Calculated properties

DFT-r2SCAN gives a neutral $\mathrm{V_{Hf}}$ center in HfPtGe (space group P31m, No. 157) (27-atom cell) a mean radial displacement of the defect's first coordination shell (positive outward) of -0.025 Å and a maximum change in position of a host atom of 0.548 Å.

DFT-r2SCAN gives a neutral Ge-on-Mn antisite (site 3 of 3) in La2CuMn3Ge4 (space group P-4m2) (30-atom cell) a mean radial displacement of the defect's first coordination shell (positive outward) of 0.072 Å and a maximum change in position of a host atom of 0.083 Å.